{"formula": "stannite Ag2CdGeSe4", "sg": "I-42m, no. 121", "case": "(1 0 0) face, slab thickness = 8.8 Å", "xc": "r2SCAN", "ionization energy [eV]": 5.79}
{"formula": "TiFe2Rh", "sg": "F-43m", "case": "(110) surface, 8.3 Å film", "xc": "vdW-DF", "remark": "doubtful", "magnetic moment [μB per atom]": 1.11}
{"formula": "Pt4NiAl4Co", "sg": "Amm2", "xc": "r2SCAN", "magnetic moment [μB per atom]": 0.18}
{"formula": "CdHg2Se3", "sg": "Cc, no. 9", "xc": "r2SCAN", "formation energy [eV per atom]": -0.42}
{"formula": "ZrPdAg", "sg": "I4mm, no. 107", "case": "(1 1 0) face, slab thickness = 12.3 Å", "xc": "r2SCAN", "density of states within about 0.2 eV of the Fermi level [states/eV per atom]": 0.572}
{"formula": "PtCo3Al4", "sg": "Im-3m, no. 229", "xc": "HSE06", "calculated band gap [eV]": 0.00}
{"formula": "InGa2Al5As8", "sg": "Cm, no. 8", "case": "B_Al (site 1 of 5), sublattice concentration 1/10", "xc": "HSE06", "calculated widest gap near the Fermi level [eV]": 1.438, "calculated gap between filled and empty levels [eV]": 1.438}
{"formula": "Zr4CuAs", "sg": "P4/mcc, no. 124", "case": "(1 0 1) face, slab thickness = 8.3 Å", "xc": "N12", "remark": "doubtful: it includes the strain energy of another functional's geometry", "surface energy [J/m²]": 1.86}
{"formula": "CrSeBr", "sg": "Pmmn", "xc": "TASK", "magnetic moment [μB per atom]": 1.00}
{"formula": "Cd2SnSe2S2", "sg": "P1", "xc": "r2SCAN", "electron effective mass [electron masses]": 0.18}
{"formula": "NiAl8", "sg": "I4/mmm, no. 139", "xc": "PBEsol+DMFT", "largest lasting moment of a d shell in the paramagnet [μB]": 0.042, "largest instantaneous moment of a d shell [μB]": 0.986}
{"formula": "Sn3Ge2Se10", "sg": "P-3m1", "case": "Pb substituting for Sn (site 2 of 2), 1 in 9", "xc": "r2SCAN+rVV10", "density of states within about 0.4 eV of the Fermi level [states/eV per atom]": 0.326}
{"formula": "Zr3GaO", "sg": "Cmcm", "case": "(100) surface, 3.5 Å film", "xc": "HSE06", "work function [eV]": 3.48}
{"formula": "ScO", "sg": "R-3m, no. 166", "xc": "r2SCAN", "lattice constant a [Å]": 3.292, "lattice constant c [Å]": 18.18}
{"formula": "Ca8BiSb5", "sg": "I-4, no. 82", "case": "neutral Ca_i, supercell size: 28 atoms", "xc": "HSEsol", "density of states within about 0.4 eV of the Fermi level [states/eV per atom]": 0.366}
{"formula": "Ca4YSe5", "sg": "I4/mmm, no. 139", "case": "(1 1 0) face, slab thickness = 11.6 Å", "xc": "HISS", "work function [eV]": 2.05}
{"formula": "Y3Fe4Ga4", "sg": "I-43m, no. 217", "case": "(0 0 1) face, slab thickness = 3.6 Å", "xc": "HSE12", "work function [eV]": 4.69}
{"formula": "CrCl3", "case": "sheet", "xc": "PBEsol", "hole mass (harmonic mean over directions) [m_e]": 3.001, "mean in-plane Young's modulus of the sheet [N/m]": 35.75, "largest spin moment on one atom [μB]": 2.697}
{"formula": "MgCo5Ga4", "sg": "P4/mmm, no. 123", "case": "(1 1 0) face, slab thickness = 8.1 Å", "xc": "r2SCAN", "remark": "doubtful", "magnetic moment [μB per atom]": 0.41}
{"formula": "Pt4S3Te5", "sg": "P3m1, no. 156", "case": "neutral V_S (site 1 of 3), 36-atom host supercell, chemical potentials taken from the elemental phases", "xc": "HSE06+D3(BJ)", "remark": "doubtful: it includes the strain energy of another functional's geometry", "formation energy [eV]": 2.03}
{"formula": "Ag2MnAlS4", "sg": "I-4, no. 82", "xc": "MS-PBEl", "remark": "doubtful: the average over energy may be far from the value at the Fermi level itself, and can even change the other way", "density of states within about 0.4 eV of the Fermi level [states/eV per atom]": 0.333}
{"formula": "La5PAs4", "sg": "Immm, no. 71", "case": "(1 0 0) face, slab thickness = 8.6 Å", "xc": "HSE06", "remark": "doubtful: it includes the strain energy of another functional's geometry", "surface energy [J/m²]": 1.17}
{"formula": "Mg8Pt4Pd2ZnIn", "sg": "P2/m", "xc": "r2SCAN", "formation energy [eV per atom]": -0.69}
{"formula": "Zr3AlO", "sg": "Cmcm, no. 63", "case": "neutral Al_i, supercell size: 30 atoms", "xc": "HSE12s", "density of states within about 0.4 eV of the Fermi level [states/eV per atom]": 0.477}
{"formula": "Ti3Rh2Pd", "sg": "P4/mmm, no. 123", "case": "(1 0 1) face, slab thickness = 11.2 Å", "xc": "HSE12s", "remark": "doubtful: it includes the strain energy of another functional's geometry", "surface energy [J/m²]": 1.86}
{"formula": "HfPd14Al", "sg": "P4/mmm, no. 123", "case": "neutral V_Pd (site 5 of 5), supercell size: 32 atoms", "xc": "PBEsol", "density of states within about 0.4 eV of the Fermi level [states/eV per atom]": 0.967}
{"formula": "Sn2PtS4Se2", "case": "neutral S vacancy (site 2 of 4) in a sheet, 27-atom cell", "xc": "HSE12", "calculated widest gap near the Fermi level [eV]": 1.628, "calculated gap between filled and empty levels [eV]": 1.628}
{"formula": "Eu2PI", "sg": "R-3m", "case": "neutral Eu vacancy, 28-atom cell, from the pure elements", "xc": "MACE-MPA-0 (machine-learned potential)", "formation energy [eV]": 2.77}
{"formula": "TiPtAl", "sg": "P6_3/mmc, no. 194", "case": "Ge_Al, sublattice concentration 1/12", "xc": "BEEF-vdW", "density of states within about 0.4 eV of the Fermi level [states/eV per atom]": 0.764}
{"formula": "WMoS3Se", "sg": "C2/m, no. 12", "case": "nanosheet, 1 monolayer", "xc": "HSE06+D3(BJ)", "calculated band gap [eV]": 2.10}
{"formula": "VPt4", "sg": "I4/m, no. 87", "xc": "PBEsol", "bulk modulus [GPa]": 282}
{"formula": "ZrPdAs", "sg": "P31m, no. 157", "case": "Bi_As (next to 3 Pd and 6 Zr), sublattice concentration 1/9", "xc": "r2SCAN", "lattice constant a [Å]": 6.783, "lattice constant c [Å]": 4.004, "mean distance from the doped site to its 9 nearest neighbours [Å]": 2.891, "change in volume per atom [%]": 2.614}